First-principles data

## Ga2Ge2Te5 (No. 160)
rev-vdW-DF2 results
volume per atom: 27.3 Å³ per atom

## AlGaIn2Sb4 (No. 8)
PBEsol results
remark: without LO-TO splitting
highest phonon wavenumber at q = 0 (without LO–TO splitting): 301 cm-1

## C2SiW (No. 8)
PBE results
DOS within ~0.4 eV of E_F: 0.339 states/eV per atom

## B2CLaNi2 (No. 139), lattice fixed to that of LuNi2B2C
PBEsol results
average nearest-neighbour interatomic distance: 1.837 Å
mean distance d_avg of the 4 nearest atoms from the La site: 2.426 Å

## Al2AsP (No. 160), under biaxial strain of +1.5% in the (0001) plane
HSE06@PBE results
theoretical bandgap: 2.10 eV

## BLaSc3 (No. 221)
r2SCAN results
DOS within ~0.2 eV of E_F: 1.317 states/eV per atom

## Al3CoCu2 (No. 123)
PET-OMat-S (machine-learned potential) results
lowest zone-center optical phonon frequency (negative if imaginary): 118.2 cm-1

## Mn2O9Sr3W (No. 186)
PBE+U results
unit cell dimension a: 5.686 Å
c-axis length: 14.36 Å

## Ge2Te5Y2 (No. 164)
PBEsol results
density: 5.931 g/cm³
average nearest-neighbour interatomic distance: 2.957 Å
unit cell dimension a: 4.246 Å
c-axis length: 17.23 Å
mean distance d_avg of the 6 nearest atoms from the Y site: 3.064 Å

## Mg2O3Zn (No. 156), under biaxial strain of -2.4% in the (0001) plane
PET-OMat-S (machine-learned potential) results
volume per atom: 12.0 Å³ per atom

## Mo3Te8W (No. 25)
PBE+rVV10L results
remark: doubtful: it includes the strain energy of another functional's geometry
formation energy per atom: -0.20 eV/atom

## NbW2MoS8 (P3m1), -0.8% biaxial strain in the (0001) plane
r2SCAN+rVV10 results
remark: doubtful
DOS within ~0.4 eV of E_F: 0.181 states/eV per atom

## AlGaN4Y2 (No. 156)
PBE results
formation energy per atom: -0.99 eV/atom

## OSZr (No. 119)
PBEsol results
remark: doubtful: the gap is so narrow that the bands may be inverted
harmonic mean of the directional hole effective masses: 0.790 m₀

## GaO6Pb2V (No. 123)
PBE results
remark: doubtful: the k-mesh, or the interpolation on it, may be too coarse
DOS within ~0.2 eV of E_F: 0.042 states/eV per atom

## delafossite CoO2Pd, -0.5% strain applied along the [11-20] axis
PET-OMat-S (machine-learned potential) results
volume per atom: 10.5 Å³ per atom

## Co3NiRu (No. 160), lattice fixed to that of FeCo3Ni
PBEsol results
DOS within ~0.2 eV of E_F: 1.202 states/eV per atom
spin polarization near the Fermi level: -35.12 %
largest single-site spin moment (m_max): 1.598 Bohr magnetons

## wurtzite AlN
PBEsol results
G_Hill: 120.2 GPa
VRH Young's modulus: 300.8 GPa
C11: 380.7 GPa
C12: 136.0 GPa
C13: 106.0 GPa
experiment: shear modulus 130 GPa, Young's modulus 310 GPa (ceramic, 99.8% pure), C11 410 GPa, C12 149 GPa, C13 99 GPa (wurtzite, 298 K)

## NaPb (P4/mmm)
PBE results
lowest zone-center optical phonon frequency (negative if imaginary): 105.9 cm-1

## Pb3S2Se (No. 139)
PET-OMAD-S (machine-learned potential) results
C44: 11.18 GPa
Poisson's ratio (Voigt–Reuss–Hill average): 0.298
longitudinal acoustic velocity (polycrystalline average): 3.235 km s⁻¹
transverse wave speed c_T in a polycrystalline solid: 1.734 km s⁻¹
Θ_D (elastic): 193.0 K

## Na2FeCr3O8 (C2/m)
PBE+U results
largest single-site spin moment (m_max): 4.270 Bohr magnetons

## NbO4Ru (No. 14)
MACE-MPA-0 (machine-learned potential) results
remark: without LO-TO splitting
highest phonon wavenumber at q = 0 (without LO–TO splitting): 691 cm-1

## epsilon-FeSi, -3% strain applied along the [001] axis
PBE results
density: 6.424 g/cm³
average nearest-neighbour interatomic distance: 2.269 Å
shortest Si–neighbor distance in the first coordination shell: 2.269 Å
maximum first-shell bond length around silicon: 2.779 Å
average Poisson strain: 0.833 %
experiment: unstrained FeSi (P213): density 6.1 g/cm³ (300 K)

## Hg3S2Se (No. 44)
PBEsol results
incompressibility: 57 GPa

## beta-N4Si3
PBE results
relative total energy (P31c phase taken as zero): -0.52 meV/atom

## Ni4PdPt (No. 166)
PBE results
DOS within ~0.2 eV of E_F: 1.683 states/eV per atom
spin polarization near the Fermi level: -41.04 %
largest single-site spin moment (m_max): 0.605 Bohr magnetons

## Cl4Cr3InO4, 2D sheet, biaxial in-plane strain ε = +1.5%
PBEsol results
remark: doubtful
ionisation energy: 5.65 eV

## C2VZr (No. 166)
PET-OMAD-S (machine-learned potential) results
volume per atom: 10.6 Å³ per atom

## HfS8Sn2Ti (No. 12), under +3% shear between [100] and [010]
r2SCAN results
theoretical bandgap: 0.49 eV

## Nb4S3Se5 (No. 156), under biaxial strain of +1.5% in the (0001) plane
PBE+D3(BJ) results
remark: doubtful: the average over energy may be far from the value at the Fermi level itself, and can even change the other way
DOS within ~0.4 eV of E_F: 0.721 states/eV per atom

## In7GaTe4Se4 (Pm), -1% uniaxial strain along [100]
MACE-MPA-0+D3(BJ) (machine-learned potential) results
E_strained − E_unstrained: 0.450 meV/atom
uniaxial stress (+ tensile, − compressive): -0.453 GPa

## MoSeTe (P-3m1), -1.2% biaxial strain in the (0001) plane
LDA results
theoretical E_g (direct): 1.330 eV